| formula | system | functional | remark | result |
|---|---|---|---|---|
| clean (110) surface of tungsten | tricarbonyl(trimethylenemethane)ruthenium adsorbed on a full inhibitor layer of butanethiol (bound by BuSH → C4H9* + S* + ½ H2; 2.7 per nm²), less one molecule per cell,, 1.48 nm² of surface per supercell | transition-state theory on r2SCAN+rVV10 | not checked against measurements; the inhibitors move aside, over an unknown barrier; with estimated vibrations | Arrhenius activation energy of molecular desorption (250 °C) 4.19 eV; log10 of the prefactor of molecular desorption in s⁻¹ (250 °C) 20.2; log10 of the rate constant of molecular desorption in s⁻¹ (150 °C) -29.7; log10 of the rate constant of molecular desorption in s⁻¹ (250 °C) -20.2; log10 of the rate constant of molecular desorption in s⁻¹ (350 °C) -13.7 |
| gas-phase reaction Ga(tBu)Cl2 → GaHCl2 + Me2C=CH2 | - | ωB97M-V//PBE0-D3(BJ) | this method missed its lab check | activation enthalpy at 298 K (one step) 196.9 kJ/mol; Gibbs energy of activation at 298 K and 1 bar (one step) 202 kJ/mol; Gibbs energy of activation at 500 K and 1 bar (one step) 204 kJ/mol; Gibbs energy of activation at 700 K and 1 bar (one step) 207 kJ/mol |
| F/AlN(10-10) with 6.5 F atoms nm⁻² adsorbed on the originally clean surface | periodic surface cell, 0.93 nm² in area | r2SCAN+rVV10 | a rebuilt layer, which a real surface needn't reach | mean Bader charge before the modification (surface Al bonded to 1 F of the added atoms) 2.47 e; mean Bader charge after the modification (surface Al bonded to 1 F of the added atoms) 2.52 e; mean length of the intact back bonds to N before the modification (surface Al bonded to 1 F of the added atoms) 1.847 Å; mean length of the intact back bonds to N after the modification (surface Al bonded to 1 F of the added atoms) 1.861 Å |
| 4-layer stack of InSe in AbbA CaaC AbbA BccB stacking | bottom-up stacking notation, uppercase anions | rev-vdW-DF2 with spin-orbit coupling | not checked against measurements | share of the conduction band minimum on layer 1 from the bottom 23 %; share of the conduction band minimum on layer 2 from the bottom 25 %; share of the conduction band minimum on layer 3 from the bottom 27 %; share of the conduction band minimum on layer 4 from the bottom 25 % |
| gaseous MoF2(NH2) | name: amidodifluoromolybdenum | PBE0-D3(BJ)//ωB97X-D3(BJ) | the doublet is spin-contaminated, so the true gap may differ much | electronic energy of the doublet relative to the quartet 0.61 eV |
| the product complex of the gas-phase ligand exchange In(CH3)3 + Zn(C2H5)2 → In(C2H5)(CH3)2 + Zn(C2H5)(CH3) | singlet | ωB97X-D3(BJ) | - | entropy at 298 K and 1 bar relative to the separated reactants -184.1 J/(mol K); total Hirshfeld charge on the first reactant's atoms -0.07 e |
| interstitial C at the (131) twin boundary in C54 TiSi2 | 2.74 solute atoms per nm², with a the shortest axis and c the longest | LAK + Landauer transport | the same calculation in r2SCAN missed its lab check on pure metals' clean boundaries; may not be converged | specific resistance added to the clean boundary's -0.32 fΩ m²; specific resistance 1.59 fΩ m²; mean electron reflection probability 50.0 %; Landauer conductance per area 0.3141 ×10¹⁵ S/m² |
| gaseous IrOI | name: iodooxoiridium | B2GP-PLYP-D3(BJ)//ωB97X-D3(BJ) | not checked against measurements; a ground state's spin is unsure | vertical ionization energy 9.44 eV; adiabatic ionization energy 9.29 eV |